First-principles data

Within B3LYP-D4/C-PCM, the third transition state in the aqueous cleavage of the Si-O bond of Si(OSiH3)3-OH (a cluster model of SiO2) by HF with acetic acid (3 further explicit waters, etchant at 1 mol/L, its parts already together, associative path; at this point: Si-O breaks) is found to have a Si-O distance (bond to the leaving group) of 2.282 Å and a magnitude of the imaginary frequency of 111 cm-1. Within B3LYP-D4/C-PCM, the third transition state in the aqueous cleavage of the Si-O bond of Si(OH)3-OPO(OH)2 (a cluster model of phosphosilicate glass) by HF with H3O⁺ (3 further explicit waters, etchant at 1 mol/L, its parts already together, associative path; at this point: Si-O breaks) is found to have a Si-O distance (bond to the leaving group) of 2.284 Å and a magnitude of the imaginary frequency of 144 cm-1. Within ωB97X-D3(BJ), the reactant-side complex on the gas-phase pathway from Si(OCH3)3(CH2CH2CH3) + cyclo[OSiH2OSiH2OSiH2OSiH2] to Si(OCH3)2(CH2CH2CH3)(OSiH2OSiH2OSiH2OSiH2OCH3) (singlet; second reactant: a molecular model of a siloxane ring of four Si; surface modeled: silica) is found to have a Si-O distance (shorter bond that the reaction breaks) of 1.63 Å, a Si-O Mayer bond order (shorter bond that the reaction breaks) of 1.12, a Si-O distance (longer bond that the reaction breaks) of 1.65 Å, a Si-O Mayer bond order (longer bond that the reaction breaks) of 1.11, a Si-O distance (shorter bond that the reaction forms) of 3.05 Å and a Si-O Mayer bond order (shorter bond that the reaction forms) of 0.02. the second transition state (TS2) on the pathway in which H2PO4⁻ attacks Si(OH)3-OSiH3 (a cluster representing SiO2) in water and breaks its Si–O bond (3 further explicit waters, etchant at 1 mol/L, associative path; at this point: H transfer) was studied in B3LYP-D4/C-PCM, where its Si-O distance (bond to the leaving group) equals 1.915 Å and its magnitude of the imaginary frequency equals 349 cm-1. Within B3LYP-D4/C-PCM, the second transition state in the aqueous cleavage of the Si-O bond of SiF3-OGe(OH)3 (a cluster model of SiGe's oxide) by acid hydrolysis with H3O⁺ (3 further explicit waters, etchant at 1 mol/L, associative path; at this point: H transfer) is found to have a Si-O distance (bond to the leaving group) of 1.644 Å and a magnitude of the imaginary frequency of 398 cm-1. Within B3LYP-D4/C-PCM, the second transition state in the aqueous cleavage of the Si-O bond of Si(OSiH3)(OH)2-OSiH3 (a cluster model of SiO2) by H2PO4⁻ (3 further explicit waters, etchant at 1 mol/L, associative path; at this point: Si-O breaks and H transfer) is found to have a Si-O distance (bond to the leaving group) of 1.898 Å and a magnitude of the imaginary frequency of 676 cm-1. the second intermediate in the aqueous cleavage of the Si-O bond of Si(OSi(OH)3)(OH)2-OSi(OH)3 (a cluster model of SiO2) by water (3 further explicit waters, in pure water, associative path; at this point: adduct) was studied in B3LYP-D4/C-PCM, where its Si-O distance (bond to the leaving group) equals 2.008 Å. the Si(OH)2F–OH molecule in water (before any attack on the bond shown by the dash) was studied in B3LYP-D4/C-PCM, where its Si-O distance (bond to the leaving group) equals 1.617 Å. Within B3LYP-D4/C-PCM, the second intermediate in the aqueous cleavage of the Si-O bond of Si(OH)2-O in the ring Si(OH)2O(SiH2O)3 (a cluster model of SiO2) by water (helped by H3PO4) (3 further explicit waters, etchant at 1 mol/L, associative path; at this point: adduct) is found to have a Si-O distance (bond to the leaving group) of 2.008 Å. the intermediate in the aqueous cleavage of the Si-O bond of Si((CH2)3NH2)(OH)2-OSiH3 (a cluster model of a low-k film or a silane's monolayer) by F⁻ (3 further explicit waters, etchant at 1 mol/L, associative path; at this point: adduct) was studied in B3LYP-D4/C-PCM, where its Si-O distance (bond to the leaving group) equals 1.762 Å, its Si-F distance (new bond) equals 1.840 Å and its angle between the new bond and the bond to the leaving group equals 175 degrees. Within B3LYP-D4/C-PCM, the third transition state in the aqueous cleavage of the Si-O bond of Si(OSiH3)3-OH (a cluster model of SiO2) by HF2⁻ (3 further explicit waters, etchant at 1 mol/L, associative path; at this point: Si-O breaks) is found to have a Si-O distance (bond to the leaving group) of 2.297 Å and a magnitude of the imaginary frequency of 139 cm-1. Within B3LYP-D4/C-PCM, the third transition state in the aqueous cleavage of the Si-O bond of Si(OH)F2-OSi(OH)3 (a cluster model of SiO2) by F⁻ (3 further explicit waters, etchant at 1 mol/L, associative path; at this point: Si-O breaks and 3 H transfers) is found to have a Si-O distance (bond to the leaving group) of 1.824 Å and a magnitude of the imaginary frequency of 484 cm-1. Within B3LYP-D4/C-PCM, the first intermediate in the aqueous cleavage of the Si-O bond of Si(OH)3-OGa(OH)2(H2O) (a cluster model of a silicate of Ga) by HF2⁻ (3 further explicit waters, etchant at 1 mol/L, associative path; at this point: adduct) is found to have a Si-O distance (bond to the leaving group) of 1.638 Å, a Si-F distance (new bond) of 1.841 Å and an angle between the new bond and the bond to the leaving group of 90 degrees. the third transition state in the aqueous cleavage of the Si-O bond of Si(OSiH3)2(OH)-OSiH3 (a cluster model of SiO2) by water (helped by H2SO4) (3 further explicit waters, etchant at 1 mol/L, its parts already together, associative path; at this point: Si-O breaks and H transfer) was studied in B3LYP-D4/C-PCM, where its Si-O distance (bond to the leaving group) equals 1.965 Å and its magnitude of the imaginary frequency equals 485 cm-1. the second intermediate in the aqueous cleavage of the Si-O bond of Si(OH)3-OH by H2SO4 (3 further explicit waters, etchant at 1 mol/L, its parts already together, associative path; at this point: adduct) was studied in B3LYP-D4/C-PCM, where its Si-O distance (bond to the leaving group) equals 1.912 Å. the first intermediate (INT1) of the Si(OSiH3)F2-OSiH3 + H2PO4⁻ reaction in water (Si–O bond cleavage, cluster model of SiO2) (3 further explicit waters, etchant at 1 mol/L, associative path; at this point: adduct) was studied in B3LYP-D4/C-PCM, where its Si-O distance (bond to the leaving group) equals 1.650 Å. the intermediate in the aqueous cleavage of the Si-O bond of Si(CH2NH2)(OH)2-OSiH3 (a cluster model of a low-k film or a silane's monolayer) by HF2⁻ (3 further explicit waters, etchant at 1 mol/L, associative path; at this point: adduct) was studied in B3LYP-D4/C-PCM, where its Si-O distance (bond to the leaving group) equals 1.783 Å, its Si-F distance (new bond) equals 1.745 Å and its angle between the new bond and the bond to the leaving group equals 179 degrees. gaseous SiOFBr⁻ (doublet, anion of: bromofluorooxosilicon) was studied in ωB97X-D3(BJ), where its Si-O distance equals 1.544 Å, its Si-F distance equals 1.643 Å, its Si-Br distance equals 2.360 Å, its Br-Si-F angle equals 99 degrees, its Br-Si-O angle equals 115 degrees and its F-Si-O angle equals 117 degrees. the second transition state in the aqueous cleavage of the Si-O bond of Si((CH2)3NH2)(OH)2-OSiH3 (a cluster model of a low-k film or a silane's monolayer) by water (3 further explicit waters, in pure water, associative path; at this point: H transfer) was studied in B3LYP-D4/C-PCM, where its Si-O distance (bond to the leaving group) equals 1.749 Å and its magnitude of the imaginary frequency equals 473 cm-1. the third transition state in the aqueous cleavage of the Si-O bond of SiF3-OSiH3 (a cluster model of SiO2) by HF with HCl (3 further explicit waters, etchant at 1 mol/L, its parts already together, associative path; at this point: Si-O forms) was studied in B3LYP-D4/C-PCM, where its Si-O distance (bond to the leaving group) equals 1.858 Å, its magnitude of the imaginary frequency equals 48 cm-1, its Si-O distance (forming bond) equals 3.271 Å and its angle between the forming bond and the bond to the leaving group equals 74 degrees. the third intermediate in the aqueous cleavage of the Si-O bond of Si(OH)2F-OSiH3 (a cluster model of SiO2) by water (helped by acetic acid) (3 further explicit waters, etchant at 1 mol/L, associative path; at this point: adduct) was studied in B3LYP-D4/C-PCM, where its Si-O distance (bond to the leaving group) equals 1.888 Å. the first intermediate (INT1) of the Si(OSiH3)2F-OSiH3 + NH2O⁻ reaction in water (Si–O bond cleavage, cluster model of SiO2) (3 further explicit waters, etchant at 1 mol/L, associative path; at this point: adduct) was studied in B3LYP-D4/C-PCM, where its Si-O distance (bond to the leaving group) equals 1.741 Å. Within B3LYP-D4/C-PCM, the intermediate in the aqueous cleavage of the Si-O bond of SiH2(OSiH3)-OSiH3 (a cluster model of hydrogen silsesquioxane) by HF (3 further explicit waters, etchant at 1 mol/L, associative path; at this point: adduct) is found to have a Si-O distance (bond to the leaving group) of 1.860 Å, a Si-F distance (new bond) of 1.745 Å and an angle between the new bond and the bond to the leaving group of 178 degrees. Within B3LYP-D4/C-PCM, the second saddle point on the path by which water, aided by HF, cleaves the Si–O bond of the SiO2 model compound Si(OH)2F-OSi(OH)3 in aqueous solution (3 further explicit waters, etchant at 1 mol/L, associative path; at this point: Si-O breaks and 3 H transfers) is found to have a Si-O distance (bond to the leaving group) of 1.903 Å and a magnitude of the imaginary frequency of 297 cm-1.